Compound & Symmetry & Case & Functional & Remark & Lanthanum-139 principal hyperfine constant closest to zero [MHz] & Middle eigenvalue of the ¹³⁹La hyperfine interaction tensor (ordered by absolute value) [MHz] & Largest-magnitude principal value of the ¹³⁹La hyperfine tensor [MHz] \\
\hline
hexagonal La2O3 & P-3m1 & vacancy of La next to a vacancy of O, charge -2, spin 1/2, on the O site with 4 La at a mean 2.39 Å, about Cs symmetry, nucleus: La with 6 O at 2.31 to 2.83 Å, with the most spin & HSE06 & the isotropic part lacks core polarization & 353 & 359 & 382 \\